Calculated properties

compound	space group	method	remark	result	expt.
Sr2ZrTiN4	P4/nmm	r2SCAN	-	compression modulus 123 GPa	-
Ta4Hf2LuN8	P2/m	PBEsol	-	formation energy from the elements -1.48 eV atom⁻¹	-
LaMoO4	C2/c	r2SCAN+U	-	V/N 13.8 Å^3/atom	-
ordered Cd0.5Zn0.5O	Pna21	HSE06	-	calculated bandgap energy 1.62 eV	-
Ti8C2N5	Immm	r2SCAN	-	V/N 10.2 Å^3/atom	-
LiTmHfSe4	P4122	G₀W₀@r2SCAN	4f levels left out	calculated difference between the direct and fundamental G0W0 band gaps without excitonic effects 0.00 eV	-
Li6Nb2O7	P-1	the study of doping limits (r2SCAN, against HSE06's band edges)	-	EC − EF at the n-type doping limit 0.57 eV; EF − EV at the p-type doping limit 0.73 eV	-
Y2GeO5	C2/c	r2SCAN	-	density 4.84 g/cm^3; formation energy ΔEcp relative to the most competing phases 2 meV per atom; cohesive energy Ec 6.44 eV atom⁻¹	Y2GeO5 (phase not stated): density = 4.83 g/cm³